Simulation summary

Within r2SCAN, a defect pair of fluorine at an interstitial site and substitutional barium on the hafnium site (F(i)–Ba(Hf)) in monoclinic hafnium oxide in P21/c (charge -1, on the O site with 3 Hf at 2.04 to 2.14 Å, atom: O with 1 O at 1.49 Å, 3 Hf at 2.11 to 2.84 Å and 1 Ba at 2.70 Å, part of the defect) is found to have an O Bader charge q (ground state) of -0.68 e. Within r2SCAN on r2SCAN+rVV10 geometries, an O atom (bonded to C, and to Zr of the surface) of intact adsorbed acetone on clean monoclinic ZrO2(-111) slab (coverage 0.75 per nm²) (remark: a bond of the surface opens) is found to have a ground-state QTAIM charge of O of -1.24 e, an atoms-in-molecules (AIM) charge on O with the core vacancy present and its charge counted of -0.73 e and an adsorbate Bader electron gain in the core-hole state (overstates charge transfer) of 0.35. Within r2SCAN, a defect pair of substitutional nitrogen on the oxygen site and substitutional gallium on the hafnium site (N(O)–Ga(Hf)) in ordered Hf0.5Zr0.5O2 in Pc (polar orthorhombic phase, Hf and Zr in alternate (001) planes, charge +2, on the O site with 2 Hf at 2.12 to 2.24 Å and 2 Zr at 2.15 to 2.26 Å) is found to have a mean QTAIM charge q(O) of 2 atoms 2.0 Å from the centre of the defect of -0.91 e, a net atomic charge from Bader analysis for one O atom 2.2 Å from the center of the defect of -1.35 e, a net atomic charge from Bader analysis for one O atom 2.6 Å from the center of the defect of -1.34 e, a net atomic charge from Bader analysis for one O atom 2.7 Å from the center of the defect of -1.31 e, a net atomic charge from Bader analysis for one O atom 2.8 Å from the center of the defect of -1.32 e and a net atomic charge from Bader analysis for one Zr atom 2.9 Å from the center of the defect of 2.65 e. A defect pair of substitutional sulfur on the oxygen site and substitutional lithium on the gallium site (S(O)–Li(Ga)) in beta-gallium oxide in C2/m (charge 0, on the Ga site with 4 O at 1.84 to 1.87 Å and the O site with 3 Ga at 1.84 to 1.94 Å, atom: O with 1 S at 1.73 Å, 1 Li at 1.88 Å and 1 Ga at 1.91 Å, 1.3 Å from the defect) was studied in r2SCAN, where its O Bader charge q (ground state) equals -1.16 e and its Bader charge difference Δq of O (defective minus pristine crystal) equals 0.14 e. Within r2SCAN on r2SCAN+rVV10 geometries, an O atom (in C4H13HfO4; bonded to C and Hf; one of 3 alike) of reacted Hf(OMe)4 (turned into C4H13HfO4 (with H from the slab, on O)) on a-SiO2 terminated by OSi(CH3)3 (2.1 nm⁻²) and OH (2.1 nm⁻²) (coverage 0.69 per nm²) (remark: one small patch, and a learned potential made the glass; the surface is metastable, as it has a lower form; other products may be lower) is found to have a ground-state QTAIM charge of O of -1.22 e, an atoms-in-molecules (AIM) charge on O with the core vacancy present and its charge counted of -0.70 e, an adsorbate Bader electron gain in the core-hole state (overstates charge transfer) of 0.12 and an initial-state ΔBE(O 1s) range across like atoms (max − min) of 0.40 eV. Within r2SCAN on r2SCAN+rVV10 geometries, an O atom (in CH3O; bonded to C, and to Al of the surface; accepting an H bond from O) of reacted MeOH (split into CH3O (on Al) and H (on O)) on bare a-Al2O3 (coverage 0.90 per nm²) (remark: one small patch, and a learned potential made the glass; other products may be lower) is found to have a ground-state QTAIM charge of O of -1.37 e, an atoms-in-molecules (AIM) charge on O with the core vacancy present and its charge counted of -0.76 e and an adsorbate Bader electron gain in the core-hole state (overstates charge transfer) of 0.17. Within r2SCAN on r2SCAN+rVV10 geometries, a surface O atom (bonded to 4 La; 1.0 Å below the adsorbate-free surface's top heavy atom) beside reacted SiH2Cl2 (split into ClH2Si (on La and O) and Cl (on La)) on bare h-La2O3(0001) (coverage 0.83 per nm²) (remark: other products may be lower; a little less sure, as it converged slowly) is found to have an atoms-in-molecules (AIM) charge on O with the core vacancy present and its charge counted of -0.85 e. Within r2SCAN, a defect pair of fluorine at an interstitial site and substitutional hafnium on the indium site (F(i)–Hf(In)) in cubic indium oxide (charge 0, on the In site with 6 O at 2.13 to 2.23 Å) is found to have a mean QTAIM charge q(O) of 2 atoms 3.2 Å from the centre of the defect of -1.29 e, a mean QTAIM charge q(O) of 2 atoms 3.4 Å from the centre of the defect of -1.27 e, a mean QTAIM charge q(O) of 2 atoms 3.6 Å from the centre of the defect of -1.28 e, a net atomic charge from Bader analysis for one In atom 3.9 Å from the center of the defect of 1.95 e, a net atomic charge from Bader analysis for one In atom 4.2 Å from the center of the defect of 1.93 e and a net atomic charge from Bader analysis for one In atom 5.3 Å from the center of the defect of 1.94 e.